compound, system, theory, remark, result
(101) surface of α-cristobalite SiO2 with a single-silanol density of 4.9 nm⁻², "etch step (*NH)Si(CH3)3 + HF(g) → *NH2 + SiF(CH3)3(g) (HF breaking the last Si-N back bond), lateral cell size: 1.63 nm²", transition-state theory on r2SCAN+rVV10, this method missed its lab check on barriers; a higher saddle may lie on the way; the saddle covers only a later part of the step, log base 10 of the number of barrier crossings per second per open site from the gas at 250 °C and 1 Torr 3.6; log base 10 of the number of barrier crossings per second per open site from the gas at 600 °C and 1 Torr 2.7; decadic logarithm of the barrier-crossing rate constant in s⁻¹ from the adsorbed state at 25 °C 2.1; decadic logarithm of the barrier-crossing rate constant in s⁻¹ from the adsorbed state at 250 °C 6.6; decadic logarithm of the barrier-crossing rate constant in s⁻¹ from the adsorbed state at 600 °C 9.0
slab of Ge(110) whose top-layer atoms are each capped with one H, "etch step (*Ge)(*GeH)2Ge(OH) + H2O(g) → (*Ge)(*GeH)Ge(OH)2 + *GeH2 (H2O breaking the Ge-Ge chain bond), lateral cell size: 1.36 nm²", transition-state theory on RPBE//r2SCAN+rVV10, r2SCAN+rVV10 missed its lab check on barriers, log base 10 of the number of barrier crossings per second per open site from the gas at 25 °C and 1 Torr -36.3; log base 10 of the number of barrier crossings per second per open site from the gas at 250 °C and 1 Torr -20.0; log base 10 of the number of barrier crossings per second per open site from the gas at 600 °C and 1 Torr -11.1